Calculated properties

| formula | space group | case | method | remark | result |
|---|---|---|---|---|---|
| cubic Cu3AsS4 | P-43m | Te at the S position, sublattice concentration 1/16 | DFT-r2SCAN | - | substitution energy E_sub 0.81 eV |
| monoclinic Ca5As4P4 | C2/m | (010) face, film thickness 12.1 Å | r²SCAN+D3(BJ) | - | VBM depth below vacuum 3.79 eV |
| hexagonal SnIrSc | P-62m | - | r²SCAN+D3(BJ) | - | density of states within about 0.2 eV of the Fermi energy 0.491 states/eV per atom |
| tetragonal PtFeTa4 | P4/mcc | (101) face, film thickness 3.9 Å | DFT-PBEsol | - | surface energy 2.85 J m⁻² |
| orthorhombic AuNi2La2 | Cmmm | Ba at the La position, 25% Ba doping | HISS | - | density of states within about 0.4 eV of the Fermi energy 0.504 states/eV per atom |
| FeGe2 | I4/mcm | Na substituting for Ge, 1 in 16 | DFT-r2SCAN | - | length of lattice vector a 5.978 Å; cell parameter along the c axis 4.930 Å; average distance from the dopant site to its 15 nearest neighbors 2.968 Å; relative change in volume per atom 2.264 % |
| orthorhombic AlFe2LaO6 | Imm2 | (100) face, film thickness 11.1 Å | DFT-HSE06 | - | theoretical bandgap energy 2.23 eV |
| tetragonal InPd6La | P4/mmm | Hg at the In position, sublattice concentration 1/4 | optB88-vdW | doubtful: it includes the strain energy of another functional's geometry | substitution energy E_sub 1.35 eV |
| monoclinic Sn2ZrHfS8 | C2/m | - | DSH | - | theoretical largest spacing between adjacent energy levels near the Fermi level 1.468 eV; theoretical HOMO-LUMO gap 1.468 eV |
| Sn4SSe7 | Cm | sheet, 2 layers | r²SCAN+D3(BJ) | doubtful | CBM depth below vacuum 5.22 eV |
| tetragonal Ga2Mo2Ti | P4/mbm | (100) face, film thickness 6.7 Å | DFT (LDA) | - | theoretical bandgap energy 0.00 eV |
| MgRhCo2C | Pmmm | Li substituting for Mg, 1 in 6 | DFT-HSE06 | - | density of states within about 0.4 eV of the Fermi energy 0.288 states/eV per atom; spin polarization P close to the Fermi level -11.10 %; net spin magnetic moment per cell 18.22 Bohr magnetons; maximum spin magnetic moment on a single atom 1.833 Bohr magnetons |